First-principles data

Compound & Space group & Theory & Wire-grid polarizer extinction ratio at 193 nm [dB] & Wire-grid polarizer transmittance at 193 nm [%] \\
\hline
magnesium copper silicide (Mg$_2$Cu$_3$Si) & P6$_3$/mmc, no. 194 & Meep, on r²SCAN & 9.6 & 25 \\